DFT results

Formula  Symmetry  System  Theory  Remark  Result
filled skutterudite LaRu$_4$Sb$_{12}$  -  r2SCAN lattice parameters and atomic positions  HSE06 + Boltzmann transport with a constant mean free path  the same calculation in r2SCAN missed its lab check  Hall carrier concentration n$_H$ at 295 K (from the magnitude of the mean R$_H$) 0.512 ×10²² cm⁻³; Hall mobility per nm of mean free path at 295 K 3.00 cm²/Vs
clean Si$_{0.25}$Ge$_{0.75}$(001)-(2×1)  -  reaction SiH2Cl2(g) → SiHCl2* + H* (dissociative adsorption) at the two atoms of one dimer (bare Si and bare Si), surface supercell of 2.51 nm²  RPBE//r2SCAN+rVV10  r2SCAN+rVV10 missed its lab check on barriers; one random arrangement of the alloy  activation barrier from the adsorbed state 0.09 eV; apparent activation energy (TS relative to the separated reactants) 0.39 eV; backward reaction barrier 1.96 eV; overall barrier height, largest energy difference between any state and a later, higher one 0.39 eV
4H-CSi  -  H-vacancy pair (H$_{i}$–Vac$_{C}$), 4H structure, charge state +3, at the carbon site coordinated by 4 silicon atoms at 1.89 Å  r²SCAN  such values missed their lab check; the frozen core may make Si's shifts 10 to 20% too large  Si 2p E$_B$(defective) − E$_B$(pristine) in the initial-state picture for an atom 1.9 Å from the defect centre 1.70 eV; initial-state chemical shift of the Si 2p binding energy with respect to the defect-free host, averaged over 2 atoms located 2.2 Å from the center of the defect 1.93 eV; Si 2p E$_B$(defective) − E$_B$(pristine) in the initial-state picture for an atom 2.4 Å from the defect centre 1.99 eV; Si 2p E$_B$(defective) − E$_B$(pristine) in the initial-state picture for an atom 3.1 Å from the defect centre 1.29 eV
reaction Ir(cyclo[CCH2CH2CHCHCH2CH2CH])(MeCp)* → Ir(MeCp)* + cyclo[CCH2CH2CHCHCH2CH2CH]* on Ir(211)  -  -  harmonic transition-state theory on RPBE//rev-vdW-DF2  -  log10 of the forward rate coefficient in s⁻¹ at 200 °C 12.4; log10 of the forward rate coefficient in s⁻¹ at 300 °C 12.5; log10 of the forward rate coefficient in s⁻¹ at 400 °C 12.5; log10 of the reverse rate coefficient in s⁻¹ per surface site at 300 °C, for unit coverages of the reacting species 3.6
AlNi  Pm$\bar{3}$m  one Br atom captured by the Al monovacancy, Br coordinated by 8 Ni and 6 Al  r2SCAN+rVV10 on rescaled r2SCAN geometries  not checked against measurements; the small cell strains the interstitial, raising its energy; the lone vacancy reconstructs, with one Ni atom moved from its own site to a site of Al  E$_b$ of interstitial Br to the vacancy (no ZPE, E$_b$ > 0 for attraction) 5.67 eV; vacancy trap binding energy for the bromine interstitial (attraction positive, r2SCAN ZPVE included) 5.70 eV
low-density amorphous InGaZnO$_4$ (5.24 g/cm³)  -  Ga atom (bonded to 4 O; 3.22 Å from the defect) at an O vacancy (charge 0; the missing O was bonded to 2 In and 1 Zn; nearest metals In at 1.6 Å, In at 1.7 Å, Zn at 2.2 Å, Ga at 3.2 Å and Zn at 3.3 Å)  r²SCAN  such values missed their lab check; a learned potential made the glass  C_Q (e²qQ/h) of ⁷¹Ga 26.0 MHz; asymmetry parameter η of the electric field gradient tensor 0.56
polar orthorhombic (Pca21) HfO2 with La on 12.5% of the cation sites and W on 6.25% of the cation sites  -  stress-free, one quasi-random Hf26La4W2O64 cell  LDA  -  mean static dielectric constant at fixed strain 25.5; static dielectric tensor component ε$_{11}$ at fixed strain, with 1 along the long axis a 21.2; static dielectric constant along b at fixed strain 29.4; static dielectric constant along the polar c axis at fixed strain 26.0
an O vacancy in amorphous In-Ga-Zn oxide (In:Ga:Zn = 2:3:1)  -  174-atom sample no. 8  DD-PBE0 + transition-state theory with r2SCAN prefactors  a learned potential made the glass; not checked against measurements; corrected for the glass's own relaxation  log₁₀(D / cm² s⁻¹) in charge state +2 at 100 °C -16.7; log₁₀(D / cm² s⁻¹) in charge state +2 at 200 °C -13.6; log₁₀(D / cm² s⁻¹) in charge state +2 at 300 °C -11.6; log₁₀(D / cm² s⁻¹) in charge state +2 at 400 °C -10.2
O$_2$_i molecule in a-In-Ga-Zn-O at an In:Ga:Zn atomic ratio of 4:2:3  -  at a site beside a void where it rests at charge 0 as a triplet O2 molecule, with O bonded to Zn at 2.35 Å, and O bonded to Zn at 2.41 Å  HSE06 (relaxed in HSE06)  a learned potential made the glass; not checked against measurements, and a related check on crystals missed; one site in one model  E$_{CBM}$ - E(0/2-) 0.13 eV; E$_{CBM}$ - E(0/-) 0.47 eV; E$_{CBM}$ - E(-/2-) -0.21 eV
amorphous indium gallium zinc oxide with an atomic ratio of In:Ga:Zn = 3:1:1  -  O atom (bonded to 2 In and 1 Ga at 1.90 to 2.15 Å), defect-free, melt-quenched sample 2  r2SCAN with semicore states  such values missed their lab check; a learned potential made the glass  ¹⁷O quadrupolar coupling constant C_Q 5.61 MHz
one boron atom on free-standing single-layer hexagonal BN containing a single nitrogen vacancy  -  the relaxed defect's two sides differ, and one is called the upper, where it lands from below  r2SCAN+rVV10  -  height above the sheet's mid-plane -0.57 Å; Bader charge q on the B atom 0.35 e; magnetic moment in the PAW sphere of B 0.00 μB; shortest distance from the guest B to the sheet's B 1.63 Å; largest sheet-atom displacement 0.84 Å; total spin moment M$_s$ 0.00 μ_B
the reaction CH3CHO* → CH3CO* + H* on Ru(10-15)  -  -  r2SCAN+rVV10//rev-vdW-DF2  the same calculation in rev-vdW-DF2 missed its lab check  activation barrier relative to the adsorbed reactant 0.16 eV; E$_a$,app (from the gas-phase reactant) -1.90 eV
B at the Σ9 (114)[1$\bar{1}$0] symmetric tilt grain boundary in bcc W  -  interstitial, 2.35 solute atoms/nm²  PBEsol + Landauer transport  the same calculation in r2SCAN missed its lab check on pure metals' clean boundaries; may not be converged  Δγ$_{GB}$ (specific resistance change from the clean GB) -0.060 fΩ m²; area-specific resistance 1.17 fΩ m²; mean reflection coefficient for electrons 52.6 %; ballistic Landauer conductance per unit area 0.4508 ×10¹⁵ S/m²
Hf(NEt2)4 adsorbed on hydroxylated monoclinic ZrO2(-111), with 4.5 bridging OH per nm²  -  coverage 0.56 per nm², reacted: HfC16H41N4 (with H from the surface, on O)  RPBE-D3//r2SCAN+rVV10  not checked against measurements; other products may be lower  ΔE$_{ads}$, reactive, from the gas phase (exothermic < 0) -2.18 eV
Al$_2$Lu  Fd$\bar{3}$m  native Lu interstitial (Lu$_{i}$), after kicking one aluminum atom out of its site  RPBE + dilute-defect thermodynamics  not checked against measurements; may not be converged with the cell's size  effective defect formation energy in the stoichiometric compound at low temperature 4.54 eV
CCHCHCHCC* dissociation to CHCHCHC* + C2* on RuAl(100)-Al  -  -  harmonic transition-state theory on r2SCAN+rVV10//rev-vdW-DF2  the same calculation in rev-vdW-DF2 missed its lab check on barriers  log10 of the forward rate coefficient in s⁻¹ at 200 °C 5.2; log10 of the forward rate coefficient in s⁻¹ at 300 °C 6.7; log10 of the forward rate coefficient in s⁻¹ at 400 °C 7.8; log10 of the reverse rate coefficient in s⁻¹ per surface site at 300 °C, for unit coverages of the reacting species 9.9
AlN(10-10), with one F on each top Al and one H on each top N, after adsorbing 6.5 HF per nm²  -  0.93 nm² cell  r2SCAN+rVV10  a rebuilt layer, which a real surface needn't reach  initial mean Bader charge of surface Al later bonded to 1 added F 2.51 e; q_Al from Bader analysis, averaged over surface Al with 1 bonded added F, after modification 2.54 e; mean interatomic distance, prior to modification, along the Al–N back bonds that stay intact, for surface Al binding 1 added F 1.885 Å; avg. Al-N back bond length, modified surface, intact bonds, surface Al with 1 added F 1.884 Å
gas-phase reaction MoCl5(OEt) → MoCl5 + OEt  -  -  a collision-limit estimate on ωB97M(2)//PBE0-D3(BJ)  not checked against measurements  log₁₀ of the upper-bound high-pressure-limit rate coefficient in s⁻¹ at 200 °C -3.2; log₁₀ of the upper-bound high-pressure-limit rate coefficient in s⁻¹ at 300 °C 0.8; log₁₀ of the upper-bound high-pressure-limit rate coefficient in s⁻¹ at 400 °C 3.7
Si(001)-(2×1):H surface, apart from the reacting sites  -  reaction AsH3(g) → AsH2* + H* (dissociative adsorption; AsH2 goes to the Si atom and H to the Ge atom) at the two atoms of one dimer (bare Si and bare Ge), surface supercell of 2.36 nm²  r2SCAN+rVV10  -  transition-state interatomic distance of the As–Si bond made in the reaction 2.40 Å; transition-state interatomic distance of the H–Ge bond made in the reaction 2.16 Å; d(As–H) at the TS (bond cleaved) 1.64 Å; lower bound on the size of the imaginary frequency along the reaction coordinate at the TS 796 cm^-1
gaseous InMe(OtBu)  -  name: (tert-butoxo)(methyl)indium  ωB97M-V without VV10//ωB97X-D3(BJ)  -  net dipole moment 1.43 D
the gas-phase dissociative ionization e⁻ + Ni(vtms)(CO)2 → Ni(CO)2⁺ + SiMe3(vinyl) + 2 e⁻  -  vtms: vinyltrimethylsilane  ωB97M-V//ωB97X-D3(BJ)  not checked against measurements; far from the other functionals; the double hybrid and the other functionals disagree  minimum energy thermochemically required for the reaction at 0 K 8.70 eV
SiO$_2$ (amorphous, 4.1 surface OH per nm²)  -  surface O atom (bonded to Si, and to Si of the adsorbate; 0.3 Å below the adsorbate-free surface's top heavy atom; one of 2 alike) beside the adsorbed product of the step O-H* + O-SiHCl2* → (O)2SiHCl* + HCl (earlier: SiHCl3 binds at O-H and loses Cl as HCl), at a coverage of 0.69/nm²  PBEsol ΔSCF on r2SCAN+rVV10 geometries  its lab check passed, but had no case like this; one small patch, and a learned potential made the glass; the surface is metastable, as it has a lower form; the product may have lower forms  O 1s binding energy (referenced to the vacuum level of the adsorbate-free surface, calibrated to one measured line) 538.37 eV; O 1s binding energy shift relative to the substrate peak 0.21 eV
dissociative electron attachment to gas-phase MoOCl(NH$_2$) yielding O⁻ and MoCl(NH$_2$)  -  -  r2SCAN-D4//ωB97X-D3(BJ)  not checked against measurements; a ground state's spin is unsure  minimum energy thermochemically required for the reaction at 0 K 5.13 eV
SiHOH(ads) on Mo(111)  -  -  rev-vdW-DF2  -  net Bader charge of the adsorbate -0.66 e; adsorbate-induced work function change, one adsorbate per 1.2 nm² -0.09 eV; wavenumber of the stiffest harmonic adsorbate mode 3570 cm^-1